First-principles data

DFT-r2SCAN run on hexagonal LaNi₄B (lanthanum nickel boride) (space group P6/mmm, no. 191) finished: percent change of axes for 1 percent of volume (a) = 0.34, percent change of axes for 1 percent of volume (c) = 0.31
DFT-r2SCAN run on Ba5B4TeO14 (space group P4/mnc), at 300 K finished: lattice thermal conductivity (a) = 0.91 W/(m K), lattice thermal conductivity (b) = 0.91 W/(m K), lattice thermal conductivity (c) = 0.73 W/(m K)